{"compound": "Ta3NbW8", "space_group": "#156", "system": "tantalum-site manganese (next to 3 Nb and 5 W), 1 in 12", "method": "DFT (r2SCAN)", "a-axis lattice constant [Å]": 4.523, "c lattice constant [Å]": 11.07, "mean dopant–neighbour distance over the 8 closest atoms [Å]": 2.717, "volume change per atom [%]": -0.720}
{"compound": "Cd4SnSe5", "space_group": "#12", "method": "DFT (r2SCAN)", "a-axis lattice constant [Å]": 7.047, "b-axis length [Å]": 4.068, "c lattice constant [Å]": 16.75}
{"compound": "CuMoO4-III", "system": "copper-site rhenium, 1 in 4", "method": "DFT (r2SCAN)", "remark": "not the ground state", "a-axis lattice constant [Å]": 4.647, "b-axis length [Å]": 4.912, "c lattice constant [Å]": 5.752, "mean dopant–neighbour distance over the 4 closest atoms [Å]": 1.972, "volume change per atom [%]": -1.626}
{"compound": "TiIrSi", "space_group": "#187", "method": "DFT (r2SCAN)", "a-axis lattice constant [Å]": 4.163, "c lattice constant [Å]": 2.864, "density ρ [g/cc]": 10.36, "mean distance to the closest neighbouring atom [Å]": 2.535, "average distance d_avg from Si to the 3 nearest atoms [Å]": 2.404}